Simulation summary

When an O atom (bonded to 1 In and 2 Ga; 3.43 Å from the defect) at interstitial H (charge +1; as a hydroxyl; nearest metals Ga at 2.3 Å, Ga at 2.5 Å, Ga at 2.5 Å, Ga at 2.7 Å and Ga at 3.2 Å) in amorphous ternary oxide containing indium and gallium in a mole ratio of 1 to 5 is calculated with HSE06 on r2SCAN geometries (remark: such values missed their lab check; a learned potential made the glass), the ¹⁷O quadrupolar coupling constant C_Q is 5.94 MHz.